Simulation summary

strontium magnesium nitride (SrMg₂N₂) in No. 164 (carriers: electrons) was studied in HSE06, where its m_e* (HSE06 w/o SOC, lightest direction) equals 0.21 mₑ, its electron effective mass m* along the axis of largest mass (HSE06 hybrid functional, spin-orbit effects excluded) equals 0.27 mₑ, its assured DOS mass m_d* for electrons from non-SOC HSE06 equals 0.23 mₑ, its conduction-band complexity factor from non-SOC HSE06 equals 1.0, its assured n-type complexity factor calculated with HSE06 neglecting spin-orbit interaction equals 1.0 and its smallest direct gap from the lowest conduction band to the next higher band near the conduction band minimum (HSE06, no spin-orbit coupling) equals 2.34 eV.

Li2SbF5 in Cm (carriers: electrons) was studied in HSE06, where its m_e* (HSE06 w/o SOC, lightest direction) equals 1.093 mₑ, its electron effective mass m* along the axis of largest mass (HSE06 hybrid functional, spin-orbit effects excluded) equals 1.98 mₑ, its assured DOS mass m_d* for electrons from non-SOC HSE06 equals 1.43 mₑ, its conduction-band complexity factor from non-SOC HSE06 equals 1.8, its assured n-type complexity factor calculated with HSE06 neglecting spin-orbit interaction equals 1.1 and its smallest direct gap from the lowest conduction band to the next higher band near the conduction band minimum (HSE06, no spin-orbit coupling) equals 0.61 eV.